Calculated properties

formula & space group & system & functional & result \\
\hline
Sc6CP2Se3 & C2/m & (001) surface, ending in P over Sc & r2SCAN meta-GGA & work function Φ 5.16 eV \\
CrInO4 (001) & No. 63 & terminated by half a layer of In, with O beneath, from the bulk band edges & HSE06 hybrid DFT & ionisation energy 7.04 eV \\